First-principles data

| compound | case | method | remark | C_Q (e²qQ/h) of ⁶⁷Zn [MHz] | asymmetry parameter of the nuclear quadrupole interaction |
|---|---|---|---|---|---|
| a-InGaZnO4 at a low density of 5.24 g/cm³ | Zn atom (bonded to 4 O; 2.11 Å from the defect) at an O vacancy holding one H (charge +1; as H on metal; the missing O was bonded to 1 Ga and 2 Zn; nearest metals Ga at 1.9 Å, Zn at 2.1 Å, Zn at 2.2 Å, Zn at 3.0 Å and Ga at 3.0 Å) | r2SCAN meta-GGA | such values missed their lab check; a learned potential made the glass; includes a lasting rearrangement of the glass | -20.6 | 0.77 |